DFT results

C10H9BrN2O (P-1) by rVV10 -> formation energy -0.16 eV per atom
C34H44 (P-1, No. 2), at p = 4.5 GPa by HISS -> calculated band-gap energy 1.97 eV
V2TiWS8 (Pmm2, No. 25) by LDA (remark: doubtful: it includes the strain energy of another functional's geometry) -> formation energy -1.19 eV per atom
TlHCl2 (P21/m) by vdW-DF-cx (remark: doubtful: it relaxed to a cell whose proportions differ from the given one's by over 8%) -> lowest zone-center optical phonon frequency (negative if imaginary) 18.56 cm-1
In6WO12 (R-3, No. 148), +1.6% isotropic strain within the (10-10) plane by r2SCAN -> calculated band-gap energy 2.50 eV
Mg2LaSi2 (P4/mmm) by PBEsol -> electronic DOS in a window of about ±0.2 eV centered on the Fermi energy 0.335 states/eV per atom
CrMn2Pt (Fm-3m, No. 225), keeping the CrMn2Co lattice by rSCAN (remark: doubtful) -> electronic DOS in a window of about ±0.2 eV centered on the Fermi energy 0.627 states/eV per atom, ⟨vF⟩ 3.484 10⁵ m/s, DOS spin polarization near EF 28.60 %, largest atomic spin magnetic moment 3.753 Bohr magnetons
Co9AgCu2 (P-1), P-1 order with 67% unlike pairs by HSE06 (remark: doubtful: it includes the strain energy of another functional's geometry) -> formation energy 0.08 eV per atom